Simulation summary

Si(100)-2×1:H, with a single H on every dimer atom, reaction RuO4 → RuO3* + O* (with further changes of bonds, opening one of the surface's Si-Si bonds, with one of its O inserted into a bond of the surface), 1.18 nm² surface unit cell, gas-phase pressure of 10 Pa
functional: transition-state theory on r²SCAN+rVV10
remark: this method missed its lab check on sticking probabilities; a higher saddle may lie on the way; a lower, reacted state exists; a spin crossing wasn't calculated; a structure isn't fully relaxed; an electron probably moves on adsorption; an unconfirmed saddle; other bonds change too; the path was followed in a higher electronic state; with estimated vibrations
log10 of the net turnover frequency in s⁻¹ at 150 °C, neglecting competing reactions: 4.3
log10 of the net turnover frequency in s⁻¹ at 250 °C, neglecting competing reactions: 4.3
log10 of the net turnover frequency in s⁻¹ at 350 °C, neglecting competing reactions: 4.2
log10 of the net turnover frequency in s⁻¹ at 450 °C, neglecting competing reactions: 4.2

NiSi (Pnma), interstitial chlorine diffusion, Cl on the Si site with that atom kicked out in the ground state, along the fastest diffusion direction, [010], at 1 bar Cl$_{2}$, assuming a dilute solution and no compound formation
functional: RPBE + harmonic transition-state theory on rescaled r²SCAN geometries and vibrations
remark: not checked against measurements; the small cell strains the interstitial, raising its energy; the small cell strains the saddle, raising its energy; one saddle of the network is mostly a move of host atoms, with an assumed prefactor; an unconverged hop may be higher; a lower path may have been missed; reaching this path from the most stable site may cost more
base-10 logarithm of the permeability in atoms per meter per second at 100 °C: -64.3
base-10 logarithm of the permeability in atoms per meter per second at 400 °C: -27.8
base-10 logarithm of the permeability in atoms per meter per second at 800 °C: -10.7

InGaZnO$_{4}$ quenched into the amorphous state at 3 K ps⁻¹, Zn atom (neighbours O at 1.91, 1.96 and 2.00 Å; H at 1.64 Å; nearest metal Zn at 2.56 Å; 1.64 Å from the defect) at interstitial H (charge -1; as H on metal; nearest metals Zn at 1.6 Å, Zn at 1.8 Å, Ga at 2.8 Å, Ga at 3.0 Å and In at 3.1 Å)
functional: LAK ΔSCF on r²SCAN geometries
remark: not checked against measurements; a learned potential made the glass; usually not the lowest form at this charge; without the cell's charged background, about 0.2 eV higher per unit of positive charge
Zn 2p chemical shift in binding energy, referenced to the average of all Zn sites in the defect-free film: 0.06 eV

gaseous CrS, name: chromium monosulfide
functional: binary-encounter-Bethe (BEB) theory on Hartree-Fock orbitals with an ωB97M-V threshold
remark: not checked against measurements; its ionization threshold is unsure; Hartree-Fock's electronic state may differ from DFT's; spin-contaminated
peak value of the total electron ionisation cross-section Q$_{ion}$: 7.74 Å²
electron energy at the peak of the ionisation cross section: 62 eV

third transition state in the aqueous cleavage of the B-O bond of B(OH)2-OB(OH)2 (a cluster model of B2O3) by acid hydrolysis with H3O⁺, 3 further explicit waters, etchant at 1 mol/L, associative path; at this point: B-O breaks and H transfer
functional: B3LYP-D4/C-PCM
length of the B–O bond to the leaving group: 1.915 Å
imaginary-mode frequency ν$_{i}$ (magnitude): 188 cm-1

gas-phase reaction Co(CO)2(NO)(SMe2) → Co(CO)2(NO) + Me2S
functional: PBE0-D3(BJ)
d(Co-S) to the leaving ligand in the reactant: 2.281 Å
total WMBO to the leaving ligand: 0.27
relaxed stretching force constant of the bond being broken: 95 N/m
QTAIM charge of the leaving ligand in the reactant: 0.14 e
vertical electronic dissociation energy (unrelaxed fragments): 128 kJ mol⁻¹

gas-phase dissociative electron attachment e⁻ + SnMe(OH)3 → Sn(OH)3 + CH3⁻
functional: PBE0-D3(BJ)//ωB97X-D3(BJ)
remark: not checked against measurements
thermodynamic threshold (T = 0 K): 2.90 eV

gaseous Mo(C2H4)(CO)2, name: dicarbonyl(ethylene)molybdenum
functional: CCSD(T)//ωB97X-D3(BJ)
remark: not checked against measurements; a ground state's spin is unsure
adiabatic ionization energy (AIE): 7.29 eV